[rev-vdW-DF2] gaseous PtCCl2O in the saturated vapor over solid Pt2(CO)2Cl4, molecular solid crystallizing in P42/m, primitive cell containing 2 formula units (remark: this method missed its lab check on differences between like compounds; melting and decomposition are ignored; this method overstates metal-organics' vapor pressures, on average over tenfold; this functional's sublimation energies depend on the pseudopotentials): equilibrium mole fraction at the temperature corresponding to a vapor pressure of 1 mmHg = 3.1e-15
[r²SCAN-D4//rev-vdW-DF2] gaseous Al2(C17H32N3)2(OMe)2(Me)2 in the saturated vapor over solid Al2(C17H32N3)2(OMe)2(Me)2 (C17H32N3 has SMILES CCN(CC)C(=NC1CCCCC1)[N-]C1CCCCC1), molecular solid crystallizing in C2/c, primitive cell containing 2 formula units (remark: the same calculation in rev-vdW-DF2 missed its lab check on differences between like compounds; melting and decomposition are ignored; this method overstates metal-organics' vapor pressures, on average over tenfold): equilibrium mole fraction at the temperature corresponding to a vapor pressure of 1 mmHg = 0.16